DFT results

compound & space group & system & method & result \\
\hline
monoclinic In4Al2N5As & Cm & neutral V(N) (next to 4 In), 36-atom supercell & PBEsol & density of states within about 0.4 eV of the Fermi level 0.162 states/eV per atom \\
orthorhombic RuInPb & Imma & - & PBEsol & density of states within about 0.4 eV of the Fermi level 0.706 states/eV per atom; shear modulus (Hill average) 37.50 GPa; Young's modulus (Hill average) 100.0 GPa; highest zone-centre vibration of the computed cell 214.0 cm⁻¹; Poisson's ratio (Hill average) 0.334; longitudinal speed of sound in a polycrystal 3.770 km/s \\